{"formula": "reactant complex of the gas-phase insertion MoCp2Cl2 + SiCl2 → Mo(SiCl3)Cp2Cl", "case": "total electron spin 0", "xc": "ωB97X-D3(BJ)", "r_Mo–Cl (bond cleaved in the reaction) [angstrom]": 2.49, "Mo-Cl Mayer bond order (bond broken by the reaction)": 0.68, "Mo–Si distance (bond formed in the reaction) [angstrom]": 4.26, "Mayer bond order for the molybdenum–silicon bond established in the course of the reaction": 0.03, "Si–Cl distance (bond formed in the reaction) [angstrom]": 2.37, "Mayer bond order for the silicon–chlorine bond established in the course of the reaction": 0.63}
{"formula": "gas-phase adduct of Mo(NH2)Cl4 with NH3 preceding protonolysis to Mo(NH2)2Cl3 and HCl", "case": "2S+1 = 2", "xc": "ωB97X-D3(BJ)", "r_Mo–Cl (bond cleaved in the reaction) [angstrom]": 2.30, "Mo-Cl Mayer bond order (bond broken by the reaction)": 1.05, "r_H–N (bond cleaved in the reaction) [angstrom]": 1.02, "H-N Mayer bond order (bond broken by the reaction)": 0.96, "Mo–N distance (bond formed in the reaction) [angstrom]": 2.31, "Mayer bond order for the molybdenum–nitrogen bond established in the course of the reaction": 0.43}
{"formula": "the gas-phase protolysis MoI4 + HCl → MoClI3 + HI", "xc": "ωB97X-D3(BJ)", "Mo-Cl distance (new bond, first product) [angstrom]": 2.22, "MBO(Mo–Cl) for the new bond in the first product": 1.13, "Hirshfeld atomic charge of molybdenum in product 1 [e]": 0.41, "length of the new hydrogen–iodine bond in the second reaction product [angstrom]": 1.61, "H-I Mayer BO (bond formed, product 2)": 0.99}
{"formula": "gas-phase ligand exchange MoCp2Cl2 + BH3 → MoHCp2Cl + BH2Cl", "xc": "ωB97X-D3(BJ)", "Mo–Cl interatomic distance for the bond that reacts in the first reactant [angstrom]": 2.44, "MBO(Mo–Cl) for the reacting bond in the first reactant": 0.91, "atomic charge of Mo in the first reactant from Hirshfeld population analysis [e]": 0.50, "length of the reacting B–H bond in the second reactant [angstrom]": 1.20, "Mayer bond order of the second reactant's reacting boron–hydrogen bond": 0.98, "B Hirshfeld charge (reactant 2) [e]": 0.18}